First-principles data

rev-vdW-DF2 gives the reaction Sc(N(CH3)2)3* → Sc(N(CH3)2)2* + N(CH3)2* on Al/Sc-terminated Al3Sc(111) a TS Sc···N distance (bond cleavage) of 3.93 Å, a ν_imag of the transition state (magnitude, slab frozen) of 49 cm⁻¹, a q_Bader(ads) at the TS of -0.50 e and a ZPE correction to E_a,fwd of -0.04 eV.